[GGA-PBEsol] TiFe3C in Pm-3m, neutral antisite Ti on the Fe sublattice (Ti_Fe), 35-atom cell, μi = μi(pure element): defect formation energy = 0.96 eV
[PET-OMAD-S (machine-learned potential)] Ru5Pt7 in Cm, neutral Pt vacancy (V_Pt) (site 4 of 7), 36-atom host supercell, Pt-rich regime: defect formation energy = 1.78 eV